Calculated properties

Cu2CdGeS4 in I-42m, (100) surface, 13.6 Å film by HSE12s -> electron affinity 5.07 eV
SrCuSb in P63/mmc, (11-20) surface, 6.7 Å film by optPBE-vdW (remark: doubtful: it includes the strain energy of another functional's geometry) -> surface energy 0.87 J/m²